DFT results

* InGa2Al2P5 (Imm2, no. 44): DFT-PBEsol (remark: doubtful: it relaxed to a cell whose proportions differ from the given one's by over 8%) cell volume per atom 21.2 Å^3/atom
* Ni3CoInBi (P-6m2, no. 187): PET-OMat-S (machine-learned potential) min. optical phonon freq. at Γ (imag. as negative) 41.71 1/cm
* Ta3MoO8 (I4/mmm, no. 139): DFT-PBEsol near-Fermi-level density of states (DOS, window half-width ≈ 0.4 eV) 0.727 states/eV per atom, electron spin polarization in an energy window around EF 28.61 %, largest single-site spin moment (m_max) 1.270 Bohr magnetons
* UPb (Pm-3m, no. 221): DFT-PBEsol magnetic moment 1.66 Bohr magnetons per atom
* BaFeNO5 (Cm, no. 8): PBE+U magnetic moment 0.62 Bohr magnetons per atom
* Na2SiSe3 (Cmc21, no. 36), -0.5% biaxial strain in the (001) plane: DFT-PBEsol conduction-band effective mass 0.29 m_0
* Rh3Co (Pm-3m), +0.75% uniaxial strain along [110]: DFT-PBEsol near-Fermi-level density of states (DOS, window half-width ≈ 0.2 eV) 1.519 states/eV per atom, mean Fermi velocity ⟨vF⟩ 3.347 10⁵ m/s, electron spin polarization in an energy window around EF 1.33 %, largest single-site spin moment (m_max) 1.793 Bohr magnetons, MAE per atom (> 0 for easy axis) 0.000 meV atom⁻¹, MCA energy density (+ easy axis, − easy plane) 0.001 MJ/m³
* Mg2Cd3Se3Te2 (R3m, no. 160): TM computed direct gap Eg,dir 0.633 eV
* Ag2TeI6 (R-3): PET-MAD-S 1.6+D3(BJ) (machine-learned potential) bulk modulus K 18 GPa
* CrHgTe4 (P2/m, no. 10): hybrid DFT (HSE06) magnetic moment 0.00 Bohr magnetons per atom
* BaSrZrTaO6 (P42/mmc): hybrid DFT (HSE06) (remark: doubtful: it includes the strain energy of another functional's geometry) ΔEf -3.15 eV/atom
* Pd3B2 (Imma, no. 74): DFT-PBEsol ΔEf -0.02 eV/atom
* Hg2BeTe3 (I4/mmm, no. 139): hybrid DFT (HSE06) ΔEf 0.07 eV/atom
* tetragonal YNbO4 (I41/a, no. 88), -2% biaxial strain in the (001) plane: DFT-PBEsol conduction-band effective mass 2.21 m_0
* Co6PtNi (C2/m, no. 12), +2.4% uniaxial strain along [100]: HISS computed band gap 0.00 eV
* Ba2Rh2Zn (R-3m, no. 166): DFT (LDA) near-Fermi-level density of states (DOS, window half-width ≈ 0.2 eV) 0.775 states/eV per atom
* Zr8CoNiGa2 (P422, no. 89): MACE-MPA-0 (machine-learned potential) bulk modulus K 107 GPa
* LiIn3 (Pm-3m, no. 221): DFT-PBEsol mass density 6.525 g cm⁻³, average nearest-neighbor distance ⟨dNN⟩ 3.162 Å, lattice parameter a 4.472 Å, average nearest-neighbor distance at the 12-coordinate Li site 3.162 Å
* YOI (P4/nmm, no. 129): HISS computed direct gap Eg,dir 5.077 eV
* Y2Pd2In (P4/mbm), on the lattice of Np2Pd2In: CHGNet 0.3.0 (machine-learned potential) (remark: doubtful: it relaxed to a cell whose proportions differ from the given one's by over 8%) C44 9.76 GPa, isotropic Poisson ratio (VRH) 0.440, polycrystalline longitudinal sound velocity 3.449 km/s, polycrystalline shear wave velocity 1.129 km/s, Debye temperature derived from elastic moduli 135.1 K
* CuGeF6 (R-3, no. 148): DFT (r2SCAN) cell volume per atom 11.6 Å^3/atom
* ordered ZnSe0.5Te0.5 (P3m1, no. 156): PET-OMAD-S (machine-learned potential) isotropic shear modulus μ (Hill approximation) 25.01 GPa, VRH Young's modulus 65.12 GPa, C11 90.32 GPa, C12 41.34 GPa, C13 30.61 GPa, C33 106.9 GPa
* Sr3AsClBr2 (P4/mmm): DFT-PBEsol harmonic average of the effective mass of holes over crystal directions 0.356 m_0, isotropic shear modulus μ (Hill approximation) 20.83 GPa, VRH Young's modulus 51.74 GPa, C11 83.72 GPa, C12 9.61 GPa
* Ba2RuHgO6 (Fm-3m, no. 225): DFT (r2SCAN) magnetic moment 0.20 Bohr magnetons per atom